r²SCAN+rVV10 predicts that BaTiO3 (perovskite, 8 f.u. cell, 6 Sr in place of Ba, 6 Hf in place of Ti) (one quasi-random cell, stress-free, space group Cc) (remark: not checked against measurements) has a fraction of O character at the top of the valence band of 0.97, a Ti weight at the conduction band minimum (CBM) of 0.76, a Hf weight at the conduction band minimum (CBM) of 0.12 and an O weight at the conduction band minimum (CBM) of 0.09.

r²SCAN+rVV10 predicts that Ruddlesden-Popper Sr4Ti3O10 with Ti-site Zr substitution (x = 2/2 per formula unit) (lowest arrangement found, stress-free, space group P21/c) (remark: not checked against measurements; the Ruddlesden-Popper cell can't hold tilts that may lower it) has a fraction of O character at the top of the valence band of 0.96 and a Ti weight at the conduction band minimum (CBM) of 0.94.

r²SCAN+rVV10 predicts that perovskite SrHfO3 with 2 Na for Sr and 1 O vacancy in 8 formula units (lowest arrangement found, stress-free, space group Pm) (remark: not checked against measurements) has a fraction of O character at the top of the valence band of 0.95, a Hf weight at the conduction band minimum (CBM) of 0.56, an O weight at the conduction band minimum (CBM) of 0.27 and a Sr weight at the conduction band minimum (CBM) of 0.17.

r²SCAN+rVV10 gives BaTiO3 (perovskite, 8 f.u. cell, 4 Sr in place of Ba, 4 Zr in place of Ti) (one quasi-random cell, stress-free, space group P1) (remark: not checked against measurements) a fraction of O character at the top of the valence band of 0.97, a Ti weight at the conduction band minimum (CBM) of 0.81, a Zr weight at the conduction band minimum (CBM) of 0.09 and an O weight at the conduction band minimum (CBM) of 0.08.

r²SCAN+rVV10 predicts that BaZrO3 (perovskite, 8 f.u. cell, 1 Al in place of Zr, 1 F in place of O) (lowest arrangement found, stress-free, space group P4) (remark: not checked against measurements; its symmetry isn't settled) has a fraction of O character at the top of the valence band of 0.99, a Zr weight at the conduction band minimum (CBM) of 0.89, a Ba weight at the conduction band minimum (CBM) of 0.06 and an O weight at the conduction band minimum (CBM) of 0.05.

r²SCAN+rVV10 gives perovskite BaTiO3 with 4 La for Ba and 4 Ga for Ti in 8 formula units (one quasi-random cell, stress-free, space group Cc) (remark: not checked against measurements) a fraction of O character at the top of the valence band of 0.97, a Ti weight at the conduction band minimum (CBM) of 0.87 and an O weight at the conduction band minimum (CBM) of 0.09.

r²SCAN+rVV10 predicts that rock-salt CaO with 1 Ba for Ca in 16 formula units (stress-free, space group Im-3m) (remark: not checked against measurements) has a fraction of O character at the top of the valence band of 0.89, a fraction of Ba character at the top of the valence band of 0.08, a Ca weight at the conduction band minimum (CBM) of 0.91 and a Ba weight at the conduction band minimum (CBM) of 0.06.

r²SCAN+rVV10 gives ZnO in the rock-salt structure with Be occupying 1 of the 16 Zn sites in the cell (stress-free, space group R3m) (remark: not checked against measurements) a fraction of O character at the top of the valence band of 0.68, a fraction of Zn character at the top of the valence band of 0.32, a Zn weight at the conduction band minimum (CBM) of 0.60 and an O weight at the conduction band minimum (CBM) of 0.38.